Computed values

1. excess K atom in non-crystalline HfSiO$_4$, in the +1 charge state, mean over the most stable site of each cell: DFT (r2SCAN) (remark: this method missed its lab check; a learned potential made the glass) distance from K to its nearest neighbor 2.73 angstrom